[our DFT code (PBEsol)] configuration 158006 of 2 F and 1 O on Si(001): total energy change from the initial state = -2.16 eV
[VASP (PBEsol with hybrid band edges)] solid solution of 20% Ge in Si grown at 900 °C and containing 10^19.15 Ga dopant atoms per cm³ (remark: in holes, at the solubility limit): log10 doping limit (cm⁻³) = 19.80
[r2SCAN] HfGeO4 in I41/a: ρ = 8.45 g/cm3, decomposition energy ΔEd (compound minus competing phases) = -14 meV atom⁻¹, cohesive energy Ec = 6.42 eV atom⁻¹
[r²SCAN+rVV10] zinc-blende GeSi: ρ = 3.95 g/cm3, decomposition energy ΔEd (compound minus competing phases) = 13 meV atom⁻¹, cohesive energy Ec = 4.43 eV atom⁻¹
[r²SCAN+rVV10] Zn2ScO2N in P-3m1, No. 164, (10-10) surface: IE (semilocal DFT) = 4.18 eV, EA (semi-local DFT) = 3.10 eV
[r²SCAN+rVV10] tetragonal LaOF: ρ = 6.03 g/cm3, decomposition energy ΔEd (compound minus competing phases) = -52 meV atom⁻¹, cohesive energy Ec = 6.85 eV atom⁻¹ [measured: LaOF (phase not stated): density = 6.02 g/cm³]
[HSE06] Zn2GaSe3Br in Pm, No. 6: calculated electronic band gap = 2.41 eV
[r2SCAN] AcPt2Si2 in C2/m, No. 12, (30-1) surface: surface energy γ = 1.13 J/m²